Simulation summary

- AgHg$_2$GaSe$_2$S$_2$ (No. 42): DFT-LDA formation energy from the elements -0.37 eV per atom
- ordered In$_{0.5}$Ga$_{0.5}$P$_{0.5}$As$_{0.5}$ (No. 31): DFT (PBEsol) formation energy from the elements -0.26 eV per atom
- LaMgZn2Al2 (P-3m1): MACE-MPA-0 (machine-learned potential) formation energy from the elements -0.33 eV per atom
- LiSr2AgSb2 (P-6m2): r2SCAN meta-GGA formation energy from the elements -1.01 eV per atom
- FrCdI$_2$Cl (No. 123): LDA+SOC formation energy from the elements -1.33 eV per atom
- ZrPtPdZn (No. 119): r2SCAN-L (remark: doubtful: it includes the strain energy of another functional's geometry) formation energy from the elements -0.77 eV per atom
- Ca$_2$AgGa (No. 123): optB88-vdW formation energy from the elements -0.45 eV per atom
- Cd2ICl5 (C2): HSE06 hybrid DFT formation energy from the elements -0.94 eV per atom
- Hf$_2$CN$_4$ (No. 164): TPSS formation energy from the elements -1.17 eV per atom
- PdSnSeS2 (C2/m): DFT-LDA (remark: doubtful: it includes the strain energy of another functional's geometry) formation energy from the elements -0.36 eV per atom
- CaSn2Te3 (P-3m1): PET-MAD-S 1.6 (machine-learned potential) formation energy from the elements -0.80 eV per atom
- TaPtSe$_3$Te (No. 8): r2SCAN+D3(BJ)-ATM formation energy from the elements -0.53 eV per atom
- ordered In$_{0.25}$Ga$_{0.25}$Al$_{0.5}$Sb (No. 12): DFT (PBEsol) formation energy from the elements 0.02 eV per atom
- BAl$_4$Sb$_5$ (No. 8): PET-OMat-S+D3(BJ) (machine-learned potential) formation energy from the elements 0.10 eV per atom
- ordered PbMgS$_{0.5}$TeSe$_{0.5}$ (No. 38): HSE06 hybrid DFT formation energy from the elements -0.80 eV per atom
- AgLi$_2$LaP$_2$ (No. 164): DFT (PBEsol) formation energy from the elements -0.84 eV per atom
- InAlS3 (C2/m): rVV10 formation energy from the elements -0.87 eV per atom
- NbNi$_2$Si$_3$ (No. 115): DFT-LDA (remark: doubtful: it includes the strain energy of another functional's geometry) formation energy from the elements -0.41 eV per atom
- YScGa (No. 129): MACE-MPA-0 (machine-learned potential) formation energy from the elements -0.48 eV per atom
- CaAg$_2$SiS$_4$ (No. 23): TM formation energy from the elements -0.86 eV per atom
- LaHI$_2$ (No. 160): PBEsol+D3 formation energy from the elements -1.60 eV per atom
- Ca$_2$ZnO$_2$Br$_2$ (No. 12): r2SCAN+D3(BJ)-ATM formation energy from the elements -2.48 eV per atom
- AgCoB (No. 129): AM05 (remark: doubtful: it includes the strain energy of another functional's geometry) formation energy from the elements 0.01 eV per atom
- MnZnSn$_2$O$_6$ (No. 146): HSE06 hybrid DFT formation energy from the elements -1.67 eV per atom